First-principles data

Compound & System & Method & Remark & Overall reaction energy per atom removed [eV] \\
\hline
α-AlF3(01-12) at its sixfold site & reaction Al* + 3 F* + Htfac(g) → Al vacancy + AlF2(tfac)(g) + HF(g) (tfac = trifluoroacetylacetonate) at a top Al atom (originally bonded to 6 F), 1.92 nm² cell & r2SCAN+rVV10 & this method missed its lab check on which materials etch & 4.72 \\